methylated amorphous SiO2 as a model for SiOCH, with 2.8 Si–CH3 nm⁻² and 1.4 OH nm⁻², reaction [C4H11O3Si]* + Ru(tmm)(CO)3 → [C4H11O3Si]Ru(tmm)(CO)2* + CO (Ru(tmm)(CO)3 = tricarbonyl(trimethylenemethane)ruthenium) at a full inhibitor layer of butyltrihydroxysilane (bound by Si(nBu)(OH)3 → SiC4H11O3* + H*; 2.8 per nm²), 1.45 nm² supercell, gas pressure 10 Pa by transition-state theory on rev-vdW-DF2//r²SCAN+rVV10 (remark: not checked against measurements; an unconfirmed saddle; one patch of a glass that a learned potential made; the slab may have a lower form; with estimated vibrations) => log10 of the net rate per site in s⁻¹ at 150 °C, for this reaction in the absence of competing ones -17.3, log10 of the net rate per site in s⁻¹ at 250 °C, for this reaction in the absence of competing ones -14.1, log10 of the net rate per site in s⁻¹ at 350 °C, for this reaction in the absence of competing ones -11.9
bare W(110) slab, reaction [C2H5S]* + Hf(NMe2)4 → NMe2* + [C2H5S]Hf(NMe2)3 (Hf(NMe2)4 = tetrakis(dimethylamido)hafnium) at a full inhibitor layer of ethanethiol (bound by EtSH → C2H5S* + ½ H2; 6.1 per nm²), 1.48 nm² supercell, gas pressure 10 Pa by transition-state theory on rev-vdW-DF2//r²SCAN+rVV10 (remark: not checked against measurements; from a constrained structure, not a true saddle; the final products' energy is unknown; with estimated vibrations) => log10 of the net rate per site in s⁻¹ at 150 °C, for this reaction in the absence of competing ones -63.8, log10 of the net rate per site in s⁻¹ at 250 °C, for this reaction in the absence of competing ones -52.9, log10 of the net rate per site in s⁻¹ at 350 °C, for this reaction in the absence of competing ones -45.5
amorphous HfO2 with 6.7×10¹⁴ OH/cm², reaction C6H5S* + H2O → PhSH + OH* at a full inhibitor layer of benzenethiol (bound by PhSH + OH* → C6H5S* + H2O; 4.2 per nm²), 1.19 nm² supercell, gas pressure 10 Pa by transition-state theory on r²SCAN+rVV10 (remark: this method missed its lab check on layers' densities and losses; a higher saddle may lie on the way; an unconfirmed saddle; one patch of a glass that a learned potential made; the loss may only thin the layer; the top comes before the co-reactant splits; with estimated vibrations) => log10 of the net rate per site in s⁻¹ at 150 °C, for this reaction in the absence of competing ones -0.7, log10 of the net rate per site in s⁻¹ at 250 °C, for this reaction in the absence of competing ones 0.5, log10 of the net rate per site in s⁻¹ at 350 °C, for this reaction in the absence of competing ones 0.9, log10 of the net rate per site in s⁻¹ at 450 °C, for this reaction in the absence of competing ones 1.3
amorphous Al2O3 with 7.2×10¹⁴ OH/cm², reaction [C5H7O2]* + Mo(MeCp)(CO)2(NO) → [C5H7O2]Mo(MeCp)(CO)(NO)* + CO (Mo(MeCp)(CO)2(NO) = dicarbonyl(methylcyclopentadienyl)(nitrosyl)molybdenum) at a full inhibitor layer of acetylacetone (enol) (bound by Hacac + OH* → C5H7O2* + H2O; 3.6 per nm²), less one molecule per cell,, 1.11 nm² supercell, gas pressure 10 Pa by transition-state theory on ωB97M-V//r²SCAN+rVV10 (remark: not checked against measurements; an unconfirmed saddle; one patch of a glass that a learned potential made; the slab has a lower form; with estimated vibrations) => log10 of the net rate per site in s⁻¹ at 150 °C, for this reaction in the absence of competing ones -20.7, log10 of the net rate per site in s⁻¹ at 250 °C, for this reaction in the absence of competing ones -17.3, log10 of the net rate per site in s⁻¹ at 350 °C, for this reaction in the absence of competing ones -14.9